- antifluorite Mg2Ge (Fm-3m): PET-OMAD-S (machine-learned potential) compression modulus 49 GPa; vs observed: bulk modulus 54.6 GPa (Voigt average from measured stiffnesses)